r2SCAN meta-GGA predicts that the yttrium scandium indium nitride YScIn2N4 [R3m] (+3% (0001) biaxial strain) has a volume of 13.4 Å³ per atom. Stillinger-Weber (force field) predicts that ordered Cd0.5Hg0.5S [Pna21] (-0.75% (001) biaxial strain) has a volume of 24.7 Å³ per atom. MACE-MPA-0 (machine-learned potential) predicts that Rb2BaSiSe4 [I-42m] has a volume of 37.4 Å³ per atom. GGA-PBEsol gives HfSi5N8 [I-4] (+3% (001) biaxial strain) a volume of 10.7 Å³ per atom.